Calculated properties

- baddeleyite-type HfO2, Ti(Hf)–Y(Hf), charge 0, spin 1/2, about C1 symmetry, nucleus: Y with 7 O at 2.15 to 2.46 Å, part of the defect, 4.54 Å from the atom with the most spin: DFT-HSE06 (remark: a lower, rearranged state exists; the isotropic part lacks core polarization) smallest-magnitude principal value of the ⁸⁹Y hyperfine tensor -4.97 MHz, intermediate-magnitude principal value of the ⁸⁹Y hyperfine tensor -5.00 MHz, ⁸⁹Y principal hyperfine coupling constant (largest in magnitude) -9.46 MHz
- cubic Y2O3 (space group Ia-3), F(O)–F(O), charge -1, spin 1/2, about C1 symmetry, nucleus: Y with 6 O at 2.25 to 2.37 Å, 3.65 Å from the atom with the most spin: DFT-HSE06 (remark: hardly checked against measurements for such a metal; the orbital term is left out, and may be large; the isotropic part lacks core polarization) smallest-magnitude principal value of the ⁸⁹Y hyperfine tensor -15.0 MHz, intermediate-magnitude principal value of the ⁸⁹Y hyperfine tensor -15.9 MHz, ⁸⁹Y principal hyperfine coupling constant (largest in magnitude) -24.6 MHz